- CaIn2SiGe (C2/m): r2SCAN meta-GGA lattice parameter a 16.50 Å, length of lattice vector b 4.430 Å, cell length c 7.631 Å, mass per unit volume 4.974 g/cm3, mean distance to the closest neighbouring atom 2.757 Å, β (conventional cell) 117.5 °